Simulation summary

r²SCAN+rVV10 run on Bi5Ba3 (Fdd2, #43) finished: net magnetic moment μ = 0.0 μB/atom
an optimally tuned hybrid (PBE-based) run on Y2BaS4 (Pnma, #62) finished: tuned short-range exact-exchange mixing parameter = 33.5 %, spatial spread of the Wannier orbital on which the hybrid functional is tuned = 2.50 Å²
HSE06, on the structure from r²SCAN, of the electrons alone, at long wavelengths run on IrN2 (P21/c) finished: birefringence Δn calculated with HSE06 = 0.534, refractive index n (HSE06) = 3.680
DFT (r2SCAN) run on antiperovskite InHo3N, (211) face finished: work function φ = 2.9 eV